formula; space group; system; method; remark; principal value of A(⁶⁹Ga) closest to zero [MHz]; gallium-69 hyperfine parameter along the principal axis of second-strongest coupling [MHz]; largest-magnitude principal value of the ⁶⁹Ga hyperfine tensor [MHz]
hexagonal GaN; -; substitutional tantalum on the gallium site (TaGa), charge +1, spin 1/2, about Cs symmetry, nucleus: Ga with 4 N at 1.94 to 1.98 Å, 3.31 Å from the atom with the most spin; HSE06; the isotropic part lacks core polarization; 126; 126; 144
zinc-blende GaAs; F-43m; Be on Ga's site next to a vacancy of As, charge -1, spin 1/2, about Cs symmetry, nucleus: Ga with 4 As at 2.45 to 2.46 Å, 4.13 Å from the atom with the most spin, mean of 2 alike; HSE06; "this charge is never the stable one; the isotropic part lacks core polarization"; 143; 145; 162